PET-MAD-S 1.6 (machine-learned potential) predicts that Pt3Ag2Cu [#164] (-1% uniaxial deformation along [11-20]) has a volume of 15 Å³ per atom.

WC gives W2IrPt [#65] a density of states within about 0.2 eV of the Fermi level of 0.593 states/eV per atom and a mean Fermi velocity of 4.798 10⁵ m/s.

r2SCAN predicts that LaMoN3 [#26] (+0.8% uniaxial deformation along [010]) has a volume of 13 Å³ per atom.

PET-MAD-S 1.6 (machine-learned potential) gives MgHgZnSe3 [#156] (-3% equibiaxial strain in (11-20)) a lowest optical phonon at the zone centre (negative if imaginary) of 27.93 cm⁻¹.

MS-PBEl gives anti-Ruddlesden-Popper Na4OI2 an energy of formation of -1.3 eV per atom.

r2SCAN gives Sc2TeS [P63/mmc] a density of 4.925 g/cm³, a mean distance to the nearest neighbour of 2.681 Å, a lattice constant a of 3.851 Å, a lattice constant c of 13.10 Å and a mean distance from the Sc site to its 3 nearest neighbours of 2.588 Å.

PBEsol predicts that CaLu2AlO [#123] (using the CaY2AlO cell parameters) has a resistivity from phonons at 300 K (in the basal plane) of 34.85 μΩ cm, a resistivity from phonons at 300 K (along c) of 39.02 μΩ cm, an electron-phonon coupling constant λ of 0.435 and an electrons' mean free path at 300 K of 6.133 nm.

LDA gives AuSn [#187] (using the AuAl cell parameters) (remark: doubtful) a mean Fermi velocity of 9.806 10⁵ m/s.

AM05 gives ordered Mg0.4Cd0.4Hg0.2Te [#160] (-3.6% equibiaxial strain in (0001)) an energy relative to the unstrained cell of 19.80 meV/atom and a mean in-plane stress, positive in tension of -2.655 GPa.

vdW-DF-cx predicts that YZrIr2Al [#119] (-2.4% uniaxial deformation along [001]) has a density of states within about 0.2 eV of the Fermi level of 0.777 states/eV per atom and a uniaxial stress, positive in tension of -3.461 GPa.

PBEsol gives yttrium niobate (YNbO4) [#13] a hole mass (harmonic mean over directions) of 1.718 m_e, a shear modulus (Hill average) of 69.91 GPa, a Young's modulus (Hill average) of 183.2 GPa, a highest zone-centre vibration of the computed cell of 794.6 cm⁻¹, a Poisson's ratio (Hill average) of 0.310 and a longitudinal speed of sound in a polycrystal of 6.699 km/s.

HSE12s gives WMo5 [#12] a volume of 15 Å³ per atom.

vdW-DF gives AsSeCl [R3m] a volume of 28 Å³ per atom.

PET-OMat-S (machine-learned potential) gives Mg3Y [#221] a lowest optical phonon at the zone centre (negative if imaginary) of 157.0 cm⁻¹.

SCAN gives ZrSn3SSe7 [#156] a computed band gap of 0.7 eV.

rVV10 gives ordered Zr3Se0.5S1.5 [#38] an energy of formation of -1.2 eV per atom.